Computed values

Compound & Space group & Case & Functional & Remark & Result \\
\hline
wurtzite aluminum nitride & P63mc & Y dopant on an Al site next to a Zn dopant on an Al site (YAl–ZnAl), charge +1, spin 1, about C1 symmetry, nucleus: N with 3 Al at 1.86 to 1.90 Å and 1 Zn at 1.93 Å, 2.95 Å from the atom with the most spin & HSE06 & - & isotropic ¹⁴N hyperfine coupling a 3.94 MHz; axial ¹⁴N hyperfine coupling b (A∥ = a + 2b) 4.23 MHz; quadrupole coupling eQVzz/h of ¹⁴N 1.81 MHz; field-gradient asymmetry η 0.32; net spin on the atom (in its Voronoi cell) 0.195 electrons; net s spin on the atom (in its PAW sphere) 0.006 electrons \\
c-boron nitride & - & B-on-N antisite defect (BN), charge +1, spin 1/2, about Cs symmetry, nucleus: N with 4 B at 1.55 to 1.57 Å, 2.54 Å from the atom with the most spin, mean of 2 alike & r²SCAN on HSE06 geometries & the ground state is unsure; in a test radical the isotropic part was over 25% off the all-electron value & isotropic ¹⁴N hyperfine coupling a 8.40 MHz; axial ¹⁴N hyperfine coupling b (A∥ = a + 2b) 2.71 MHz \\
wurtzite gallium nitride & - & Al dopant on a Ga site next to a B dopant on a Ga site (AlGa–BGa), charge +1, spin 1/2, about Cs symmetry, nucleus: N with 4 Ga at 1.95 Å, 2.98 Å from the atom with the most spin, mean of 2 alike & r²SCAN on HSE06 geometries & in a test radical the isotropic part was over 25% off the all-electron value & isotropic ¹⁴N hyperfine coupling a 4.68 MHz; axial ¹⁴N hyperfine coupling b (A∥ = a + 2b) 2.75 MHz \\
beta-Si3N4 & P63/m & Pd on Si's site, charge 0, spin 1, about C1 symmetry, nucleus: N with 2 Si at 1.72 to 1.73 Å and 1 Pd at 1.98 Å, 1.98 Å from the atom with the most spin & PBEsol on HSE06 geometries & the ground state is unsure & isotropic ¹⁴N hyperfine coupling a 6.23 MHz; axial ¹⁴N hyperfine coupling b (A∥ = a + 2b) 3.40 MHz; net spin on the atom (in its Voronoi cell) 0.160 electrons \\